a free-standing (100) slab of tetragonal (P42/nmc) Hf0.5Zr0.5O2 with 8 cation layers (indexed with a = 3.6 Å, b = 3.6 Å, c = 5.2 Å, alternating Hf/Zr layers, coverage of 3 HCl per 37 Å² surface cell on each side) was studied in LDA on r²SCAN+rVV10 geometries (remark: not checked against measurements; the bare film is only metastable), where its mean HCl uptake energy per molecule, relative to the adsorbate-free film (negative if downhill) equals -1.946 eV.
a free-standing (110) slab of tetragonal (P42/nmc) ZrO2 with 6 cation layers (planes indexed in a 3.6 Å × 3.6 Å × 5.2 Å cell, peroxide-type O adatom coverage of 2 per 26 Å² cell on each face) was studied in PBEsol on r²SCAN+rVV10 geometries (remark: not checked against measurements; the bare film is only metastable; it may have no barrier to the lower form; only metastable), where its surface peroxide formation energy E_f per extra O atom (bare slab reference, O2 reservoir, negative if favorable) equals -0.143 eV.
an isolated slab with 8 metal-atom layers built from bulk ferroelectric Pca21 HfO2 in the (101) orientation (P ∥ c, F⁻(ads) on the P+ face and substitutional F_O on the P− face, 1 of each per 36 Å² cell) was studied in r²SCAN on r²SCAN+rVV10 geometries (remark: not checked against measurements; the bare film is only metastable), where its energy change relative to the clean slab per surface charge pair added, with HF uptake and H2O release (negative if favourable) equals -4.396 eV.